DFT results

1. zinc-blende boron nitride, interstitial vanadium diffusion, path: the lowest for long-range travel, charge +2: DFT (r2SCAN) (remark: a change of spin could lower the barrier; a rival form or path lies close; a doubtful electronic state; it may have changed its form; not checked against measurements) migration energy at -2% biaxial strain in the (001) plane for the most favorable orientation 1.974 eV, minimum hopping barrier among orientations at ε = +1% under uniaxial stress σ ∥ [110] 2.268 eV
2. 3C-gallium monophosphide, interstitial gold (Au<sub>i</sub>) diffusion, path: the lowest for long-range travel, charge -1: DFT (r2SCAN) (remark: a rival form or path lies close; it may have changed its form; not checked against measurements) migration energy at -2% biaxial strain in the (001) plane for the most favorable orientation 1.075 eV